Ir(cyclo[C(CH2CH2)CHCHCHCH])(cod) adsorbed on Ir(100), cod: 1,5-cyclooctadiene by rev-vdW-DF2 (remark: an adsorbate's ring lies on the surface, and has nearly left its metal) → net Bader charge on the adsorbate 0.04 e, work function change on adsorption (one adsorbate per 1.86 nm²) -1.33 eV, highest harmonic wavenumber of the adsorbate 3097 cm-1
Al(C2H5)3 adsorbed on Al/Sc-terminated Al3Sc(111) precovered with 5.2 C2H5 per nm², 1.16 nm² cell by rev-vdW-DF2 → net Bader charge on the adsorbate 0.00 e, work function change on adsorption 0.23 eV, highest harmonic wavenumber of the adsorbate 2980 cm-1